- orthorhombic AgMg4Ca(1 0 1) surface [Pmma], top layer Ca, then Mg: DFT (r2SCAN) work function 3.1 eV
- monoclinic ZrO2 [P21/c], Ca on Zr's site next to F on O's site: PBE0 (remark: the host may rearrange around Ca_Zr–F_O(+1); the host may rearrange around Ca_Zr(0)) binding energy (positive if they attract) (Ca_Zr(0) + F_O(+1) → Ca_Zr–F_O(+1)) 0.59 eV
- rhombohedral Al3O3N [R-3m], V_O, growth conditions giving the lowest defect formation energy: r²SCAN with HSE06 band edges formation energy with Fermi level at valence band top (charge +2) -3.07 eV, formation energy with Fermi level at valence band top (charge +1) -0.91 eV, formation energy with Fermi level at valence band top (charge 0) 1.67 eV, formation energy with Fermi level at valence band top (charge -1) 7.37 eV, formation energy with Fermi level at valence band top (charge -2) 13.56 eV
- monoclinic ordered CuGaTe1.5S0.5 [C2], substitutional vanadium on the copper site, growth conditions giving the lowest defect formation energy: r²SCAN+rVV10 with HSE06 band edges formation energy with Fermi level at valence band top (charge +2) 0.98 eV, formation energy with Fermi level at valence band top (charge +1) 1.09 eV, formation energy with Fermi level at valence band top (charge 0) 2.28 eV, formation energy with Fermi level at valence band top (charge -1) 3.87 eV, formation energy with Fermi level at valence band top (charge -2) 5.21 eV, formation energy with Fermi level at valence band top (charge -3) 7.23 eV
- kesterite-type ZnAg2GeS4, substitutional vanadium on the zinc site, growth conditions giving the lowest defect formation energy: r²SCAN with HSE06 band edges formation energy with Fermi level in mid gap 0.63 eV
- indium nitride, N_i, chemical potential limit: equilibrium with host decomposition phases: r²SCAN with HSE06 band edges (remark: further charges may be stable) formation energy with Fermi level at valence band top (charge +3) 1.24 eV, formation energy with Fermi level at valence band top (charge +2) 1.34 eV, formation energy with Fermi level at valence band top (charge +1) 1.89 eV
- monoclinic lithium hexatitanate(2 0 -1) surface [C2/m], top layer Li (out of LiO), then O, O (out of LiO) and Ti, from the bulk band edges: hybrid DFT (HSE06) ionization potential 7.0 eV
- monoclinic Cu(C4H4N2)(SCN) [P2_1], Si_N, Wyck. 2a, frac. coords. 0.23 0.88 0.29: hybrid DFT (HSE06) transition level above valence band (+1/0) 0.24 eV, transition level below conduction band (+1/0) 2.27 eV, transition level above valence band (0/-1) 0.78 eV, transition level below conduction band (0/-1) 1.72 eV
- YAM (YAM), Zr_Y, 4e site, x = 0.28, y = 0.09, z = 0.81, in the growth limit that most favours the defect: r²SCAN with HSE06 band edges formation energy with Fermi level at valence band top (charge +1) -4.03 eV, formation energy with Fermi level at valence band top (charge -1) 6.77 eV
- orthorhombic Au3PdLa4(0 1 1) surface [Pmm2], top layer Au, then Au and La and, on the other side, top layer La, then La and Pd: DFT (r2SCAN) mean surface energy 1.12 J/m², mean tensile surface stress averaged over directions 0.4 N/m
- monoclinic BaAs2(0 1 1) surface [Pc], top layer As, then As, from the bulk band edges: r²SCAN+rVV10 ionization potential 3.6 eV
- tetragonal Na2LiN3H6 [P4_2/m], Tb_Na, Wyck. 2a, frac. coords. 0 0 0: hybrid DFT (HSE06) (remark: further charges may be stable; 4f levels left out) transition level above valence band (+2/+1) 3.88 eV, transition level below conduction band (+2/+1) 0.11 eV, transition level above valence band (+1/0) 3.96 eV, transition level below conduction band (+1/0) 0.03 eV
- orthorhombic boron [Pnnm], B_i: r²SCAN with HSE06 band edges (remark: further charges may be stable) transition level above valence band (+3/+2) 0.41 eV, transition level below conduction band (+3/+2) 1.80 eV, transition level above valence band (+2/+1) 0.49 eV, transition level below conduction band (+2/+1) 1.73 eV, transition level above valence band (+1/0) 2.17 eV, transition level below conduction band (+1/0) 0.04 eV
- tetragonal TaCu2AgS4(1 0 0) surface [P-42m], top layer a half-occupied layer of Cu, then 2 S: DFT (r2SCAN) outer atoms move out from slab middle (Cu) -0.28 Å
- VCoGe [Pnma], (001) surface, ending in Co over Co: DFT (r2SCAN) work function 4.5 eV
- orthorhombic potassium oxopentachloromolybdate(V) [Pnma], (1 0 0) surface, top layer a half-occupied layer of Cl, then Cl: r²SCAN+rVV10 moment within spheres of topmost atoms (Mo) 0.39 μB